DFT results

We ran HISS on the neutral point defect V_Te (site 3 of 3) in tetragonal La2SbTe3 (P4/nmm, no. 129) (24-atom cell) (remark: doubtful) and found that its density of states N(E) averaged over approximately EF ± 0.4 eV is 0.204 states/eV per atom. When the neutral point defect Cu_Pt in monoclinic intermetallic PtCu2Al (C2/m, no. 12) (36-atom cell) is calculated with DFT-PBEsol, the density of states N(E) averaged over approximately EF ± 0.4 eV is 0.316 states/eV per atom. We ran SCAN+rVV10 on the neutral point defect V_N (next to 6 Hf) in cubic ScHf3N4 (scandium hafnium nitride) (Pm-3m, no. 221) (32-atom cell) and found that its density of states N(E) averaged over approximately EF ± 0.4 eV is 0.275 states/eV per atom. When monoclinic MoCrAs4 (molybdenum chromium arsenide) (Cm, no. 8) is calculated with rMS-RPBEl, the density of states N(E) averaged over approximately EF ± 0.4 eV is 0.444 states/eV per atom. When monoclinic intermetallic Ba4Sn2Bi5 (P2/m, no. 10) is calculated with r²SCAN+rVV10+SOC, the density of states N(E) averaged over approximately EF ± 0.4 eV is 0.447 states/eV per atom. When the neutral point defect Hf_Te in a sheet of Hf2SiAsTe2 (54-atom cell) is calculated with AM05, the density of states N(E) averaged over approximately EF ± 0.4 eV is 0.303 states/eV per atom. When a neutral Mg-on-Pd antisite in Mg3Pd (P63cm) (24-atom cell) is calculated with DFT-HSE06, the density of states N(E) averaged over approximately EF ± 0.4 eV is 0.347 states/eV per atom. When trigonal intermetallic Fe5Co7 (P3m1, no. 156) is calculated with TASK, the density of states N(E) averaged over approximately EF ± 0.4 eV is 0.935 states/eV per atom and the spin polarisation near the Fermi level is -76.08 %. We ran HSEsol on trigonal Ti6MnP2 (titanium manganese phosphide) (P31m, no. 157) (remark: doubtful: the cell's symmetry or starting geometry may have kept it from a lower structure) and found that its density of states N(E) averaged over approximately EF ± 0.4 eV is 0.707 states/eV per atom. We ran r²SCAN+SOC on the neutral point defect Au_Cu (site 2 of 7) in orthorhombic intermetallic AuCu14Al (Amm2, no. 38) (48-atom cell) and found that its density of states N(E) averaged over approximately EF ± 0.4 eV is 0.296 states/eV per atom. When tetragonal intermetallic Ti4Ta2CoNi (P4/mmm, no. 123) is calculated with mBEEF, the density of states N(E) averaged over approximately EF ± 0.4 eV is 0.981 states/eV per atom. When Ta substituting for W (12-fold site) in TiW (R3) (1 in 16) is calculated with DFT-PBEsol, the density of states N(E) averaged over approximately EF ± 0.4 eV is 1.085 states/eV per atom. When the point defect Ga_Co (site 2 of 2) in tetragonal intermetallic TiCo4Al5 (P4/mmm, no. 123) (1 in 16) is calculated with DFT-PBEsol, the density of states N(E) averaged over approximately EF ± 0.4 eV is 0.596 states/eV per atom. When the neutral point defect V_Ti (next to 4 Cu and 8 Ti) in tetragonal intermetallic Ti3Cu (P4/mmm, no. 123) (32-atom cell) is calculated with r²SCAN+rVV10 (remark: doubtful: the average over energy may be far from the value at the Fermi level itself, and can even change the other way), the density of states N(E) averaged over approximately EF ± 0.4 eV is 0.964 states/eV per atom. When trigonal intermetallic Mg3IrZn8 (P3m1, no. 156) is calculated with optB88-vdW, the density of states N(E) averaged over approximately EF ± 0.4 eV is 0.270 states/eV per atom. When rhombohedral intermetallic Ca2Y2Au3 (R-3m, no. 166) is calculated with MVS, the density of states N(E) averaged over approximately EF ± 0.4 eV is 0.718 states/eV per atom. When the (100) surface of IrIn3 (Pnma) (3.7 Å film) is calculated with DFT-r2SCAN, the density of states N(E) averaged over approximately EF ± 0.4 eV is 0.448 states/eV per atom. When a neutral Mg vacancy in Mg2Rh2Al (P4/mbm) (40-atom cell) is calculated with SOGGA, the density of states N(E) averaged over approximately EF ± 0.4 eV is 0.243 states/eV per atom. We ran vdW-DF-cx on the point defect Sn_Si in tetragonal Fe4IrCoSi2 (iron iridium cobalt silicide) (P-4m2, no. 115) (1 in 8) and found that its density of states N(E) averaged over approximately EF ± 0.4 eV is 0.662 states/eV per atom, its spin polarisation near the Fermi level is -20.86 %, its net spin magnetization integrated over the cell is 38.18 μB and its maximum site-projected spin moment is 2.678 μB. When the point defect Co_Cu in cubic intermetallic Hf2CuGa (Fm-3m, no. 225) (25% Co) is calculated with vdW-DF-C09 (remark: doubtful: the cells may differ in a second way, such as a distortion that only some of them made, so their differences needn't come from the stated change), the density of states N(E) averaged over approximately EF ± 0.4 eV is 0.633 states/eV per atom. When the point defect Cd_Zn (site 1 of 3) in tetragonal intermetallic YbZn11 (I4_1/amd, no. 141) (1 in 22) is calculated with DFT-PBEsol (remark: doubtful: the average over energy may be far from the value at the Fermi level itself, and can even change the other way), the density of states N(E) averaged over approximately EF ± 0.4 eV is 0.987 states/eV per atom. We ran r²SCAN+rVV10+SOC on tetragonal Sc4CBi2 (I4/mmm, no. 139) and found that its density of states N(E) averaged over approximately EF ± 0.4 eV is 0.722 states/eV per atom. We ran DFT-r2SCAN on the neutral point defect V_O in cubic Hf4O (hafnium oxide) (Pm-3m, no. 221) (40-atom cell) and found that its density of states N(E) averaged over approximately EF ± 0.4 eV is 0.736 states/eV per atom. We ran DFT-HSE06 on the point defect Ir_Sr in tetragonal CuSrO2 (1 in 8) and found that its density of states N(E) averaged over approximately EF ± 0.4 eV is 0.125 states/eV per atom. When the point defect P_Sn (site 1 of 2) in rhombohedral SnGe3Si (R3m, no. 160) (1 in 6) is calculated with DFT-r2SCAN, the density of states N(E) averaged over approximately EF ± 0.4 eV is 0.155 states/eV per atom. When a neutral B interstitial in Sr2Rh5Zn5 (Pmmm) (24-atom cell) is calculated with DFT-PBEsol, the density of states N(E) averaged over approximately EF ± 0.4 eV is 0.550 states/eV per atom. When the point defect Pd_Nb in CrB-type niobium monoboride (1 in 14) is calculated with DFT-HSE06, the density of states N(E) averaged over approximately EF ± 0.4 eV is 0.240 states/eV per atom. We ran HISS on the point defect La_Sr in monoclinic intermetallic SrPdIn4 (P2_1/m, no. 11) (1 in 4) and found that its density of states N(E) averaged over approximately EF ± 0.4 eV is 0.306 states/eV per atom. When tetragonal BaIn2Sb (barium indium antimonide) (P4mm, no. 99) is calculated with DFT-HSE06, the density of states N(E) averaged over approximately EF ± 0.4 eV is 0.232 states/eV per atom. When the point defect Ni_Ir in tetragonal intermetallic Mg5IrPd4 (P4/mmm, no. 123) (1 in 4) is calculated with SOGGA, the density of states N(E) averaged over approximately EF ± 0.4 eV is 0.314 states/eV per atom. We ran r²SCAN+rVV10 on the neutral point defect H_i in triclinic Pd3As (palladium arsenide) (P1, no. 1) (32-atom cell) and found that its density of states N(E) averaged over approximately EF ± 0.4 eV is 0.377 states/eV per atom. We ran DFT-HSE06 on the neutral point defect As_Sc (5-fold site) in hexagonal Sc10As3Se3 (P-62m, no. 189) (32-atom cell) and found that its density of states N(E) averaged over approximately EF ± 0.4 eV is 0.559 states/eV per atom.